formula & space group & functional & result \\
\hline
MgSi10C10 & P3m1 & DFT-HSE06 & theoretical direct band gap 3.62 eV; density ρ 3.20 g cm⁻³; formation energy with respect to competing phases 28 meV per atom \\
MgIn2GeP4 & I-42m & DFT-HSE06 & theoretical direct band gap 2.07 eV; theoretical SOC-corrected band gap 2.03 eV; density ρ 3.92 g cm⁻³; formation energy with respect to competing phases 8 meV per atom \\
yttrium zirconium oxide Y2Zr3O9 & P-1 & DFT-HSE06 & theoretical direct band gap 5.44 eV; theoretical SOC-corrected band gap 5.44 eV \\
lithium barium antimonide LiBaSb & P6_3/mmc & DFT-HSE06 & theoretical direct band gap 1.45 eV; theoretical SOC-corrected band gap 1.05 eV \\